At the PBEsol ΔSCF on r2SCAN geometries level, oxygen-site carbon paired with interstitial sodium in α-quartz silicon(IV) oxide [P3221, No. 154] (charge -1, atom: C with 3 Si at 1.75 to 1.76 Å, part of the defect) (remark: such values missed their lab check) shows a C 1s core-level binding energy shift relative to substitutional C on the Si site in charge state 0 of -11.02 eV.